Calculated properties

low-density amorphous InGaZnO<sub>4</sub> (mass density 5.53 g/cm³) containing an H_i defect, charge state q = +1, hydroxyl with r(O–Zn) = 1.87, 1.93 Å and r(H···O) = 1.64 Å to the next O | DFT (r2SCAN) (remark: a learned potential made the glass; this method's wavenumbers just missed their lab check) | calculated harmonic O-H stretch frequency 3200 cm^-1 | r(O–H) 0.989 angstrom | QTAIM charge of H 0.63 e